We ran PBE+D3(BJ) on hexagonal cupric oxide (P6<sub>3</sub>/mmc) (remark: doubtful) and found that its density of states within about 0.4 eV of the Fermi level is 0.940 states/eV per atom. When trigonal Al<sub>4</sub>In<sub>2</sub>N<sub>5</sub>Sb (P3m1) (at 1 GPa) is calculated with rev-vdW-DF2, the density of states within about 0.4 eV of the Fermi level is 0.114 states/eV per atom. When trigonal Nb<sub>5</sub>ZrCN<sub>5</sub> (P3m1) (at 8 GPa) is calculated with TPSS, the density of states within about 0.4 eV of the Fermi level is 0.394 states/eV per atom. We ran DFT (r2SCAN) on orthorhombic VMo<sub>3</sub>S<sub>8</sub> (Pmm2) (+0.5% biaxial strain in the (010) plane) and found that its density of states within about 0.4 eV of the Fermi level is 0.228 states/eV per atom.